Q: What does HSE06 + one-dimensional multiphonon theory give for a Mg-for-Si substitution neighboring a Mg-for-Si substitution in 4H-silicon carbide (hk configuration on the Si sublattice, M = 2 μB (q = 0) and 3 μB (q = -1), metastable geometry in the -1 charge state) (remark: the spin is unsure; may be a broken-symmetry spin state; from an extrapolated curve; near or past the s-wave limit, so it only shows fast capture; depends on where the coupling is taken; such values missed their lab check badly, and real capture can be far faster)?
A: The hole capture cross-section σp at 300 K via direct multiphonon emission, defect charge q = -1 before capture is 1.9e-14 cm², the hole capture cross-section σp at 150 K via direct multiphonon emission, defect charge q = -1 before capture is 3.1e-14 cm², the hole capture cross-section σp at 450 K via direct multiphonon emission, defect charge q = -1 before capture is 1.6e-14 cm², the Cp (300 K, direct multiphonon capture, defect charge q = -1 before capture) is 1.7e-07 cm³/s and the activation energy of the hole capture cross section near 300 K for charge state -1 is -0.01 eV.